Computed values

* VSTe [P-6m2]: DFT-LDA (remark: doubtful: it includes the strain energy of another functional's geometry) formation energy -0.58 eV/atom
* CuAl2-type In2Cu [I4/mcm]: DFT (PBEsol) formation energy -0.02 eV/atom
* MgSc2Cd [Fm-3m]: SevenNet-l3i5 (machine-learned potential) formation energy -0.18 eV/atom
* Cd2ZnS2Te [P3m1]: PET-OMAD-S (machine-learned potential) formation energy -0.50 eV/atom
* calcite (calcium carbonate): r2SCAN meta-GGA formation energy -2.46 eV/atom [experiment: formation enthalpy = -2.5017 eV/atom (limestone (calcite), 298.15 K)]
* BaTa2P2 [I4/mmm]: r2SCAN meta-GGA formation energy -0.91 eV/atom
* YNi4Al [Cmmm]: DFT-LDA formation energy -0.55 eV/atom
* ordered Rb0.5K0.5Ba0.5Sr0.5Br3 [R3]: DFT-LDA (remark: doubtful: it relaxed to a cell whose proportions differ from the given one's by over 8%) formation energy -2.47 eV/atom
* HgPb3Se3Te [R3m]: HSE06 hybrid DFT formation energy -0.39 eV/atom
* NbZn2Al3 [P4/mmm]: PET-OMAD-S (machine-learned potential) formation energy -0.07 eV/atom
* WTiSe3Te [P3m1]: vdW-DF3-opt2 formation energy -0.64 eV/atom
* ordered Ti3Al0.5Ga0.5C [Fm-3m]: DFT-LDA formation energy -0.66 eV/atom
* ZrPt2Ge3 [Pm]: PET-OMat-S (machine-learned potential) (remark: doubtful: it relaxed to a cell whose proportions differ from the given one's by over 8%) formation energy -0.38 eV/atom
* PtPd3 [P-6m2]: HSE06 hybrid DFT (remark: doubtful: it includes the strain energy of another functional's geometry) formation energy 0.00 eV/atom
* CoSi2 (cobalt disilicide) [I4/mcm]: TM formation energy -0.51 eV/atom [experiment: CoSi2 (Fm-3m): formation enthalpy = -0.356 eV/atom (298 K)]
* LiGaS2 (lithium gallium disulfide) [I-42d]: PET-MAD-S 1.6+D3(BJ) (machine-learned potential) formation energy -1.28 eV/atom
* chalcopyrite zinc tin nitride: r2SCAN meta-GGA formation energy -0.08 eV/atom
* Cu2NiI4 [I-42m]: WC (remark: doubtful: it includes the strain energy of another functional's geometry) formation energy -0.26 eV/atom
* Li2BaTe2 [I4/mmm]: r2SCAN meta-GGA formation energy -1.54 eV/atom
* ordered Zn0.25Cd0.25Hg0.5Se0.25Te0.75 [Pmm2]: MACE-MPA-0 (machine-learned potential) formation energy -0.34 eV/atom
* Sc4C2SbTe [P-6m2]: HSE06 hybrid DFT (remark: doubtful: it includes the strain energy of another functional's geometry) formation energy -0.95 eV/atom
* TiWNiAl [F-43m]: PET-OMat-S (machine-learned potential) formation energy -0.05 eV/atom
* TiPtSTe3 [Pm]: DFT-LDA (remark: doubtful: it includes the strain energy of another functional's geometry) formation energy -0.65 eV/atom
* Nb4Pt [Fmmm]: HSE06 hybrid DFT formation energy -0.27 eV/atom